Formula; Space group; Case; Method; Remark; Net spin moment of the cell [μB]; Largest spin moment on one atom [μB]
trigonal W2MoVTe8; P3m1; neutral vacancy on the W sublattice (v_W) (site 1 of 2), calculated in a cell of 36 atoms; r2SCAN; doubtful: the moment doesn't fit the electron count, so bands are partly filled on this k-mesh; 3.341; 1.238